Crystal	Space group	Case	Method	Density of states within about 0.4 eV of the Fermi level [states/eV per atom]
Sb2GaAs3	P3m1	on the lattice of In2GaAs3	WC	0.372